Calculations on the (10-10) facet of Au6SiSr [R-3m] (3.9 Å thick layer) with DFT (PBEsol) yield an E_vac − E_F of 4.26 eV.

With r²SCAN+SOC, we obtain for Y2Zn3 [Cmcm] a calculated band gap of 0.00 eV.